GFN1-xTB (tight binding) run on ordered Ga0.75Al0.25P0.75As0.25 (#160), -3% biaxial strain in the (11-20) plane finished: E_strain = 17.43 meV per atom, average in-plane normal stress (+ tensile, − compressive) = -4.275 GPa
SevenNet-l3i5 (machine-learned potential) run on LuGe2 (Cmmm), -2% biaxial strain in the (100) plane (remark: doubtful: it relaxed to a cell whose proportions differ from the given one's by over 8%) finished: E_strain = 5.337 meV per atom, average in-plane normal stress (+ tensile, − compressive) = -2.152 GPa
MACE-MPA-0 (machine-learned potential) run on Fe2Pt3Ni3 (#99), +1% uniaxial strain along [001] finished: E_strain = 0.724 meV per atom, uniaxial stress (tension positive) = 1.755 GPa
GFN1-xTB (tight binding) run on Ti8CN3 (#21), +3% biaxial strain in the (001) plane, other dimensions held finished: E_strain = 30.68 meV per atom, average in-plane normal stress (+ tensile, − compressive) = 11.36 GPa
SevenNet-l3i5 (machine-learned potential) run on Si5C3Ge2 (#119), -0.8% biaxial strain in the (001) plane (remark: doubtful: it relaxed to a cell whose proportions differ from the given one's by over 8%) finished: E_strain = 0.621 meV per atom, average in-plane normal stress (+ tensile, − compressive) = -0.866 GPa
r2SCAN run on SnSb2Te4, two-dimensional (2D) nanosheet, +3% biaxial strain in its plane finished: E_strain = 13.23 meV per atom, average in-plane stress σ2D (+ tensile, − compressive) = 2.887 N/m
PET-OMat-S (machine-learned potential) run on TiNiAl (#38), +1% uniaxial strain along [010] finished: E_strain = 0.886 meV per atom, uniaxial stress (tension positive) = 2.010 GPa
PBEsol run on ordered ScGa0.5Al0.5O3 (#8), -0.5% uniaxial strain along [100] finished: E_strain = 0.147 meV per atom, uniaxial stress (tension positive) = -0.473 GPa
r2SCAN run on Ga2NAs (P3m1), -2.4% biaxial strain in the (0001) plane finished: E_strain = 13.20 meV per atom, average in-plane normal stress (+ tensile, − compressive) = -5.504 GPa
rSCAN run on baddeleyite-type titanium dioxide, +3% biaxial strain in the (100) plane, other dimensions held (remark: doubtful: it includes the strain energy of another functional's geometry) finished: E_strain = 14.96 meV per atom
CHGNet 0.3.0 (machine-learned potential) run on ordered Ga0.5Al0.5N (#156), +4.5% biaxial strain in the (0001) plane finished: E_strain = 39.97 meV per atom, average in-plane normal stress (+ tensile, − compressive) = 12.40 GPa
Stillinger-Weber (force field) run on ordered CdS0.25Se0.25Te0.5 (#160), +3% biaxial strain in the (0001) plane finished: E_strain = 15.54 meV per atom, average in-plane normal stress (+ tensile, − compressive) = 2.713 GPa
PET-OMat-S (machine-learned potential) run on NiAs-type IrSn (#194), +1.5% uniaxial strain along [1-100] finished: E_strain = 1.295 meV per atom, uniaxial stress (tension positive) = 1.354 GPa
MACE-MPA-0 (machine-learned potential) run on Ta3W3N4 (#99), +0.5% uniaxial strain along [110] finished: E_strain = 0.393 meV per atom, uniaxial stress (tension positive) = 2.191 GPa
MACE-MPA-0 (machine-learned potential) run on omeiite (OsAs2) (#58), +1.5% biaxial strain in the (010) plane, other dimensions held finished: E_strain = 10.36 meV per atom, average in-plane normal stress (+ tensile, − compressive) = 6.224 GPa
CHGNet 0.3.0 (machine-learned potential) run on RhCo (#166), +2% uniaxial strain along [1-100], other dimensions held finished: E_strain = 4.739 meV per atom, uniaxial stress (tension positive) = 5.543 GPa
PBE run on BaSiN2 (#64), +1% uniaxial strain along [010] finished: E_strain = 0.400 meV per atom, uniaxial stress (tension positive) = 0.887 GPa
PET-OMAD-S (machine-learned potential) run on HfZrGe2O8 (P422), -2.4% biaxial strain in the (001) plane finished: E_strain = 16.92 meV per atom, average in-plane normal stress (+ tensile, − compressive) = -11.44 GPa
PET-OMAD-S (machine-learned potential) run on LaAgPbSb (#129), +4.5% biaxial strain in the (110) plane, other dimensions held finished: E_strain = 37.57 meV per atom, average in-plane normal stress (+ tensile, − compressive) = 4.596 GPa
PET-MAD-S 1.6 (machine-learned potential) run on HfZrTiGeO8 (#82), -0.75% uniaxial strain along [001] finished: E_strain = 0.482 meV per atom, uniaxial stress (tension positive) = -2.072 GPa
PET-OMat-S (machine-learned potential) run on spinel Y2CdS4 (Fd-3m), +3% biaxial strain in the (001) plane finished: E_strain = 10.27 meV per atom, average in-plane normal stress (+ tensile, − compressive) = 2.115 GPa
PET-OMAD-S (machine-learned potential) run on ZrNb2TaSi8 (C222), +1.2% biaxial strain in the (001) plane finished: E_strain = 5.102 meV per atom, average in-plane normal stress (+ tensile, − compressive) = 4.491 GPa
LDA run on PbGe2Se3 (#164), +0.8% biaxial strain in the (0001) plane finished: E_strain = 0.963 meV per atom, average in-plane normal stress (+ tensile, − compressive) = 0.835 GPa
PET-OMat-S (machine-learned potential) run on FePdNi6 (#123), +4.5% biaxial strain in the (001) plane, other dimensions held finished: E_strain = 52.27 meV per atom, average in-plane normal stress (+ tensile, − compressive) = 14.53 GPa
PET-MAD-S 1.6 (machine-learned potential) run on alpha-titanium, +2.4% biaxial strain in the (0001) plane, other dimensions held finished: E_strain = 15.19 meV per atom, average in-plane normal stress (+ tensile, − compressive) = 5.695 GPa
MACE-MPA-0+D3(BJ) (machine-learned potential) run on 1T-hafnium diselenide (#164), +2% biaxial strain in the (0001) plane finished: E_strain = 7.237 meV per atom, average in-plane normal stress (+ tensile, − compressive) = 2.340 GPa
rigid-ion Morse (force field) run on SrSnO3 (strontium stannate) (#74), +2.4% uniaxial strain along [100], other dimensions held finished: E_strain = 6.241 meV per atom, uniaxial stress (tension positive) = 6.053 GPa
rigid-ion Morse (force field) run on tetragonal SrZrO3 (I4/mcm), +2.4% biaxial strain in the (001) plane finished: E_strain = 15.99 meV per atom, average in-plane normal stress (+ tensile, − compressive) = 7.223 GPa
MACE-MPA-0 (machine-learned potential) run on AlPO4 (aluminum phosphate) (#4), +3% biaxial strain in the (010) plane finished: E_strain = 5.461 meV per atom, average in-plane normal stress (+ tensile, − compressive) = 1.800 GPa
PBE+D3(BJ) run on ordered In0.75Ga0.25Te0.25Se0.75 (#156), +2.4% biaxial strain in the (0001) plane finished: E_strain = 6.444 meV per atom, average in-plane normal stress (+ tensile, − compressive) = 1.577 GPa
PBE+D3(BJ) run on epsilon-InSe (P-6m2), -1.5% biaxial strain in the (0001) plane finished: E_strain = 3.749 meV per atom, average in-plane normal stress (+ tensile, − compressive) = -1.228 GPa
PBEsol run on Ga3NO3 (P63/m), +2.4% biaxial strain in the (10-10) plane, other dimensions held finished: E_strain = 13.76 meV per atom, average in-plane normal stress (+ tensile, − compressive) = 7.035 GPa